Calculated properties

Q: What does PBEsol give for BaPbS2 [R-3m]?
A: The formation energy is -1.32 eV/atom.

Q: What does PBE0@PBE give for the Zn2CdO3 (010) surface [Imm2] (20.4 Å thick)?
A: The calculated bandgap is 2.29 eV.

Task: estimate the PBEsol result for a nanosheet of Pt2SnS2Te2Se2.
Answer: calculated bandgap 1.27 eV

Task: estimate the PBE result for Na substituting for Mg (Na_Mg) in MgIn2S4 (magnesium thioindate) [I41/amd] (substituted fraction x = 1/4) (remark: doubtful: it includes the strain energy of another functional's geometry).
Answer: substitution energy E_sub 2.04 eV

Task: estimate the rev-vdW-DF2 result for a nanosheet of α-germanium monoselenide (1 ML).
Answer: formation energy -0.13 eV/atom

Q: What does r2SCAN+rVV10 give for the TiSi2-type titanium digermanide (010) surface (4.3 Å thick)?
A: The WF is 4.73 eV.

Task: estimate the r2SCAN+rVV10+SOC result for a thin film exposing the (010) face of Sn8AuPt (roughly 12 angstroms thick, using the ordered phase's crystallographic axes, outermost tin atoms replaced by germanium) (remark: doubtful).
Answer: density of states N(E) averaged over approximately EF ± 0.2 eV 0.321 states/eV per atom

Task: estimate the PBEsol result for the AgLiTe (110) surface [F-43m] (6.9 Å thick).
Answer: surface energy 0.30 J m-2